Simulation summary

Formula & Symmetry & System & Theory & Remark & Result \\
\hline
YAsO3 & #160 & - & HLE16 & - & average high-frequency dielectric constant 2.933; direction-averaged n(0) 1.712; birefringence (ne − no) -0.109 \\
AsFCl2 & #8 & at a pressure of 4.5 GPa & rVV10 & - & average volume per atom 20.3 Å^3/atom \\
Cs2CdCl2Br2 & I4/mmm & - & PBEsol & - & static εr 8.0 \\
Al4AsSb3 & #38 & at a pressure of 3 GPa & PBEsol & without LO-TO splitting & highest optical phonon frequency at Γ 364 1/cm \\
Pd5SnSe2 & I4/mmm & +3% biaxial strain in the (001) plane & optB88-vdW & - & calculated band gap Eg 0.00 eV \\
SnWSSe3 & #156 & cell parameters taken from TiWSSe3 & rVV10 & - & average DOS within approximately ±0.2 eV of the Fermi level 0.323 states/eV per atom \\
CsNaCdTe2 & #119 & - & PBEsol & - & average volume per atom 35.0 Å^3/atom \\
α-CaF2 & - & under +2.25% shear between [110] and [001] & r2SCAN & - & ΔE vs. the undeformed cell 0.747 meV per atom; shear stress 0.792 GPa \\
CdSiGeO5 & #15 & - & r2SCAN+D3(BJ) & - & average high-frequency dielectric constant 3.652; direction-averaged n(0) 1.911 \\
VTaP2 & #164 & - & PET-OMat-S (machine-learned potential) & - & formation energy -0.81 eV/atom \\
CuGaAl & #216 & - & HISS & without LO-TO splitting & highest optical phonon frequency at Γ 262 1/cm \\
CuAu2In4 & R-3m & - & PBEsol & - & formation energy -0.16 eV/atom \\